an extra Bi atom in amorphous Ta50C25N25, relaxed from the largest voids, mean over sites by r²SCAN (remark: a learned potential made the glass) → QTAIM charge of Bi at the saddle point of the hop with the smallest migration barrier -0.21 e, QTAIM atomic volume of Bi at the saddle point of the hop with the smallest migration barrier 24.0 Å³, atomic magnetic moment of Bi at the saddle of the minimum-barrier hop 0 Bohr magnetons, nearest-neighbor distance of Bi at the saddle point of the lowest-barrier hop 2.51 Å